DFT results

When F6RaSr2 (space group I4/mmm) is calculated with r2SCAN+SOC, the hole-band spin splitting is 0.00 meV, the valence-band spin-splitting coefficient α is 0.00 eV Å, the SOC-induced conduction-band spin splitting is 0.00 meV and the linear spin-splitting coefficient of the conduction band is 0.00 eV Å. When F6KLiSn (space group P-31c) is calculated with r2SCAN+SOC, the hole-band spin splitting is 0.00 meV, the valence-band spin-splitting coefficient α is 0.00 eV Å, the SOC-induced conduction-band spin splitting is 0.00 meV and the linear spin-splitting coefficient of the conduction band is 0.00 eV Å. We ran r2SCAN+SOC on CsC6HO4Cl2·2H2O (space group P21/c) and found that its hole-band spin splitting is 0.00 meV, its valence-band spin-splitting coefficient α is 0.00 eV Å, its SOC-induced conduction-band spin splitting is 0.00 meV and its linear spin-splitting coefficient of the conduction band is 0.00 eV Å. When Ag2S6Sc2Zr (space group P-31m) is calculated with r2SCAN+SOC, the hole-band spin splitting is 0.00 meV, the valence-band spin-splitting coefficient α is 0.00 eV Å, the SOC-induced conduction-band spin splitting is 0.00 meV and the linear spin-splitting coefficient of the conduction band is 0.00 eV Å. We ran r2SCAN+SOC on As6H4Mg7O24 (space group P-1) and found that its hole-band spin splitting is 0.00 meV, its valence-band spin-splitting coefficient α is 0.00 eV Å, its SOC-induced conduction-band spin splitting is 0.00 meV and its linear spin-splitting coefficient of the conduction band is 0.00 eV Å. When Ga2PoSe4 (space group I4/m) is calculated with r2SCAN+SOC, the hole-band spin splitting is 0.00 meV, the valence-band spin-splitting coefficient α is 0.00 eV Å, the SOC-induced conduction-band spin splitting is 0.00 meV and the linear spin-splitting coefficient of the conduction band is 0.00 eV Å. We ran r2SCAN+SOC on F6GaY (space group C2/m) and found that its hole-band spin splitting is 0.00 meV, its valence-band spin-splitting coefficient α is 0.00 eV Å, its SOC-induced conduction-band spin splitting is 0.00 meV and its linear spin-splitting coefficient of the conduction band is 0.00 eV Å. We ran r2SCAN+SOC on F5KRbSb (space group Cmcm) and found that its hole-band spin splitting is 0.00 meV, its valence-band spin-splitting coefficient α is 0.00 eV Å, its SOC-induced conduction-band spin splitting is 0.00 meV and its linear spin-splitting coefficient of the conduction band is 0.00 eV Å. We ran r2SCAN+SOC on C13H17FO3S (space group P21) and found that its hole-band spin splitting is 0.00 meV and its SOC-induced conduction-band spin splitting is 0.00 meV. We ran r2SCAN+SOC on C6H4BrNO3 (space group P21/c) and found that its hole-band spin splitting is 0.00 meV, its valence-band spin-splitting coefficient α is 0.00 eV Å, its SOC-induced conduction-band spin splitting is 0.00 meV and its linear spin-splitting coefficient of the conduction band is 0.00 eV Å. When Ba2O7PV (space group Cm) is calculated with r2SCAN+SOC, the hole-band spin splitting is 0.00 meV and the SOC-induced conduction-band spin splitting is 0.00 meV. When Rb6Si10O23 (space group Amm2) is calculated with r2SCAN+SOC, the hole-band spin splitting is 2 meV and the SOC-induced conduction-band spin splitting is 0.00 meV. When Lu6O12W (space group R-3) is calculated with r2SCAN+SOC, the hole-band spin splitting is 0.00 meV, the valence-band spin-splitting coefficient α is 0.00 eV Å, the SOC-induced conduction-band spin splitting is 0.00 meV and the linear spin-splitting coefficient of the conduction band is 0.00 eV Å. When ordered PbZr0.6Ti0.4O3 (space group Cm) is calculated with r2SCAN+SOC, the hole-band spin splitting is 12 meV, the valence-band spin-splitting coefficient α is 0.36 eV Å, the SOC-induced conduction-band spin splitting is 6 meV and the linear spin-splitting coefficient of the conduction band is 0.21 eV Å. When F6GaPbTl (space group P312) is calculated with r2SCAN+SOC, the hole-band spin splitting is 0.00 meV, the SOC-induced conduction-band spin splitting is 65 meV and the linear spin-splitting coefficient of the conduction band is 0.37 eV Å. We ran r2SCAN+SOC on AgKRbSb (space group P21/m) and found that its hole-band spin splitting is 0.00 meV, its valence-band spin-splitting coefficient α is 0.00 eV Å, its SOC-induced conduction-band spin splitting is 0.00 meV and its linear spin-splitting coefficient of the conduction band is 0.00 eV Å.